Crystal, Case, Theory, Remark, Result
clean W(110), "isopropoxodimethylaluminium adsorbed on a full inhibitor layer of bis(dimethylamino)dimethylsilane (bound by SiMe2(NMe2)2 → SiC4H12N* + C2H6N*; 1.3 per nm²), 1.48 nm² periodic slab model", transition-state theory on optB88-vdW//r²SCAN+rVV10, not checked against measurements; with estimated vibrations, "E_a(molecular desorption, 250 °C) in the Arrhenius rate law 0.58 eV; log10 of the molecular desorption rate constant in s⁻¹ at 150 °C 10.7; log10 of the molecular desorption rate constant in s⁻¹ at 250 °C 12.0; log10 of the molecular desorption rate constant in s⁻¹ at 350 °C 12.9"
amorphous Si3N4 with 4.3 NH2 and 4.3 NH per nm², "MoCl5 adsorbed, 1.16 nm² cell", transition-state theory on rev-vdW-DF2//r²SCAN+rVV10, not checked against measurements; includes a surface proton's move; one patch of a glass that a learned potential made; the slab has a lower form, "E_a(molecular desorption, 250 °C) in the Arrhenius rate law 2.15 eV; log10 of the molecular desorption rate constant in s⁻¹ at 150 °C -7.1; log10 of the molecular desorption rate constant in s⁻¹ at 250 °C -2.2; log10 of the molecular desorption rate constant in s⁻¹ at 350 °C 1.1; log10 of the molecular desorption rate constant in s⁻¹ at 450 °C 3.5"
amorphous Al2O3 with 7.2 OH/nm², "bis(tert-butylimido)bis(dimethylamido)molybdenum adsorbed on a full inhibitor layer of ethanol (bound by EtOH + OH* → C2H5O* + H2O; 5.4 per nm²), 1.11 nm² periodic slab model", transition-state theory on HSE06-D3(BJ)//r²SCAN+rVV10, not checked against measurements; crowded by its periodic images; one patch of a glass that a learned potential made; the slab has a lower form; with estimated vibrations, "E_a(molecular desorption, 250 °C) in the Arrhenius rate law 0.76 eV; log10 of the molecular desorption rate constant in s⁻¹ at 150 °C 10.6; log10 of the molecular desorption rate constant in s⁻¹ at 250 °C 12.4"
amorphous SiO2 with 4.1 OH per nm², "benzotriazole adsorbed, 1.45 nm² cell", transition-state theory on rev-vdW-DF2//r²SCAN+rVV10, not checked against measurements; one patch of a glass that a learned potential made; the slab has a lower form, "E_a(molecular desorption, 250 °C) in the Arrhenius rate law 1.28 eV; log10 of the molecular desorption rate constant in s⁻¹ at 150 °C 3.4; log10 of the molecular desorption rate constant in s⁻¹ at 250 °C 6.4; log10 of the molecular desorption rate constant in s⁻¹ at 350 °C 8.3; log10 of the molecular desorption rate constant in s⁻¹ at 450 °C 9.7"
"a-TiO2 surface terminated by OH (4.1 nm⁻²), with Ru(PhEt)(Et-chd) anchored through Ru to the O of a surface O-H group whose H has moved to the Et-chd ligand", "H2 adsorbed, 1.46 nm² periodic slab model", transition-state theory on HSE06-D3(BJ)//r²SCAN+rVV10, not checked against measurements; one patch of a glass that a learned potential made; the precursor's own reaction is doubtful, "E_a(molecular desorption, 250 °C) in the Arrhenius rate law 0.03 eV; log10 of the molecular desorption rate constant in s⁻¹ at 150 °C 12.2; log10 of the molecular desorption rate constant in s⁻¹ at 250 °C 12.3; log10 of the molecular desorption rate constant in s⁻¹ at 350 °C 12.3; log10 of the molecular desorption rate constant in s⁻¹ at 450 °C 12.4"
clean Mo(110), "bis(acetylacetonato)dioxomolybdenum adsorbed on a full inhibitor layer of acetic acid (bound by AcOH → C2H3O* + O* + ½ H2; 3.9 per nm²), 1.54 nm² periodic slab model", transition-state theory on rev-vdW-DF2//r²SCAN+rVV10, not checked against measurements; with estimated vibrations, "E_a(molecular desorption, 250 °C) in the Arrhenius rate law 2.41 eV; log10 of the molecular desorption rate constant in s⁻¹ at 150 °C -6.5; log10 of the molecular desorption rate constant in s⁻¹ at 250 °C -1.0; log10 of the molecular desorption rate constant in s⁻¹ at 350 °C 2.7"
bare TiN(100), "bis(ethylcyclopentadienyl)ruthenium adsorbed on a full inhibitor layer of HCOOH (bound by HCOOH → CHO2* + ½ H2; 5.6 per nm²), less one molecule per cell,, 1.78 nm² cell", transition-state theory on rev-vdW-DF2//r²SCAN+rVV10, not checked against measurements; with estimated vibrations, "E_a(molecular desorption, 250 °C) in the Arrhenius rate law 0.66 eV; log10 of the molecular desorption rate constant in s⁻¹ at 150 °C 10.4; log10 of the molecular desorption rate constant in s⁻¹ at 250 °C 11.9; log10 of the molecular desorption rate constant in s⁻¹ at 350 °C 12.9"
AlN(0001) with 3/4 ML NH2 and 1/4 ML NH3 on the top-layer Al atoms, "pyridine adsorbed, 1.00 nm² periodic slab model", transition-state theory on ωB97M-V//r²SCAN+rVV10, not checked against measurements; the polar slab has an unscreened field, "E_a(molecular desorption, 250 °C) in the Arrhenius rate law 0.49 eV; log10 of the molecular desorption rate constant in s⁻¹ at 150 °C 9.9; log10 of the molecular desorption rate constant in s⁻¹ at 250 °C 11.1; log10 of the molecular desorption rate constant in s⁻¹ at 350 °C 11.8; log10 of the molecular desorption rate constant in s⁻¹ at 450 °C 12.3"